First-principles data

With SevenNet-0 (machine-learned potential), we obtain for TaNbS4 (P1) (remark: doubtful: it includes the strain energy of another functional's geometry) an energy relative to the ordered Pm structure of -0.034 meV atom⁻¹.
Calculations on Sn2Ca3BaSb4 (C2) (at 2 GPa) with SevenNet-l3i5 (machine-learned potential) yield a volume of 30.3 Å^3/atom.